Calculated properties

optB88-vdW//rev-vdW-DF2 gives Si2H6* dissociation to SiH3SiH2* + H* on O/Ru(0001) with 5.9 O atoms/nm² (cell cross-section 1.02 nm^2) (remark: the same calculation in rev-vdW-DF2 missed its lab check on clean surfaces' barriers; an adsorbate has partly split) a reverse activation barrier from the separately adsorbed products of 0.02 eV.

r2SCAN with HSE06 band edges predicts that Br on As's site in zinc-blende GaAs (F-43m) (with the pure elements as reservoirs) (remark: not checked against measurements) has a formation energy with the Fermi level at midgap of 1.26 eV and a thermodynamically stable charge state at E_F = E_VBM + E_g/2 of 2 e.

transition-state theory on ωB97M-V//r2SCAN+rVV10 with a CCSD(T) cluster correction predicts that the reaction O-H* + SiMe3(NEt2) → O-SiMe2(NEt2)* + CH4 (first ligand exchange) on α-cristobalite SiO2(101) with 4.9 single silanols per nm² (1.63 nm² cell) (remark: r2SCAN+rVV10 missed its lab check on barriers) has a base-10 logarithm of the rate constant (s⁻¹) at 100 °C, with the adsorbed state as the initial state of -14.4, a base-10 logarithm of the rate constant (s⁻¹) at 200 °C, with the adsorbed state as the initial state of -8.6, a base-10 logarithm of the rate constant (s⁻¹) at 300 °C, with the adsorbed state as the initial state of -4.8 and a base-10 logarithm of the rate constant (s⁻¹) at 400 °C, with the adsorbed state as the initial state of -2.1.

optB88-vdW//rev-vdW-DF2 predicts that the reaction Ti(CH3CH(CH3)O)3(NH)* → Ti(CH3CH(CH3)OH)(CH3CH(CH3)O)2N* on N/Ti-terminated TiN(100) (remark: this method puts whole depositions too far uphill) has a surface reaction energy ΔE, each adsorbate in its own cell of 1.53 eV.

GGA-PBEsol predicts that polar Pca2₁ orthorhombic HfO2 (biaxial strain -3% in the (001) film plane, domain-wall-free switching along the path that swaps polar and spacer layers) (remark: the same calculation in r2SCAN+rVV10 missed its lab check; real films switch at far lower fields) has an intrinsic coercive field from the maximum slope of the switching path, forward of 20.5 MV/cm and an E_c (intrinsic, max. path slope, backward) of 21.3 MV/cm.

HSE gives magnesium on the indium site in cubic In2O3 (charge 0, spin 1/2, on the In site with 6 O at a mean 2.19 Å, about C2 symmetry, nucleus: In with 6 O at 2.12 to 2.24 Å, 4.99 Å from the atom with the most spin, mean of 2 alike) (remark: a lower, rearranged state exists) a C_Q(¹¹⁵In) of -125 MHz, a quadrupolar asymmetry parameter η_Q of 0.60 and a net unpaired spin inside the atomic Voronoi polyhedron of 0.000 electrons.

B3LYP-D4/C-PCM predicts that Si–O bond cleavage in Si(OSiH3)(OH)2-OSiH3 (SiO2 cluster model) by HF with acetic acid in aqueous solution (associative mechanism, 3 additional explicit waters, preformed etchant complex at 1 mol/L) (remark: this method missed its lab check) has a ΔG at 25 °C from the lower to the upper of the two points defining the ωB97M-V barrier of 57.0 kJ/mol.

r2SCAN+rVV10 predicts that initially bare Si(100), with buckled dimers (p(2×2)), after adsorbing 1.7 HBr per nm² (1.18 nm² cell) (remark: this method missed its lab check on level shifts) has a vacuum potential energy step change from the unmodified surface, relative to the deep-slab potential of 0.12 eV.

r²SCAN predicts that a Ga atom (bonded to 4 O; 2.73 Å from the defect) at an O vacancy (charge 0; the missing O was bonded to 1 In and 2 Ga; nearest metals Ga at 1.5 Å, In at 1.9 Å, Ga at 2.4 Å, Ga at 2.7 Å and Ga at 3.5 Å) in amorphous In-Ga oxide (In:Ga = 3:1) (remark: such values missed their lab check; a learned potential made the glass) has a ⁷¹Ga quadrupolar coupling constant C_Q of -12.5 MHz and a η_Q of 0.51.

rev-vdW-DF2//r2SCAN+rVV10 gives the reaction [C4H9S]* + Ru(tmm)(CO)3 → [C4H9S]Ru(tmm)(CO)2* + CO (Ru(tmm)(CO)3 = tricarbonyl(trimethylenemethane)ruthenium) at a full inhibitor layer of butanethiol (bound by BuSH + OH* → C4H9S* + H2O; 5.2 per nm²), less one molecule per cell, on a-InGaZnO4 slab with 6.9 surface OH per nm² (simulation cell cross-section 1.16 nm²) (remark: not checked against measurements; one patch of a glass that a learned potential made; the separated products may be too high; the slab has a lower form) a ΔE, separated reactants → separated products of 1.34 eV.

harmonic transition-state theory on r2SCAN+rVV10//rev-vdW-DF2 gives *Ta(CH3)2Cl → *Ta(CH3)2 + *Cl on TaSi2(10-12) (Si-terminated) (remark: the same calculation in rev-vdW-DF2 missed its lab check on barriers) a lg(k_rev/s⁻¹) at 300 °C, site-normalised, unit coverages of 8.1.

scalar-relativistic r2SCAN predicts that an isolated system of one neutral copper atom and one neutral tungsten atom (lowest-lying electronic state obtained) has an E(next) − E(lowest) for the electron configurations found at R = 2.2 Å of 0.92 eV.